crystal, case, method, remark, result
cubic diamond (carbon), "beryllium-oxygen pair (Be_C–O_C), charge +1, spin 1/2, about Cs symmetry, nucleus: C with 4 C at 1.53 to 1.55 Å, 4.02 Å from the atom with the most spin, mean of 2 alike", r²SCAN on HSE06 geometries, in a test radical the isotropic part was over 25% off the all-electron value, isotropic ¹³C hyperfine coupling a 7.36 MHz; axial ¹³C hyperfine coupling b (A∥ = a + 2b) 3.64 MHz
4H-carborundum, "arsenic-titanium pair (As_Si–Ti_Si), 4H polytype, charge 0, spin 1/2, on the hexagonal site of Si and the quasi-cubic site of Si, about Cs symmetry, nucleus: C with 3 Si at 1.83 to 1.84 Å and 1 Ti at 2.07 Å, 2.07 Å from the atom with the most spin", DD-PBE0 on HSE06 geometries, -, isotropic ¹³C hyperfine coupling a -8.79 MHz; axial ¹³C hyperfine coupling b (A∥ = a + 2b) 1.34 MHz; net spin on the atom (in its Voronoi cell) 0.021 electrons